Zr$_{6}$B$_{3}$N$_{2}$ (space group C2/m) by r²SCAN → mean distance from the B site to its 6 nearest neighbours 2.398 Å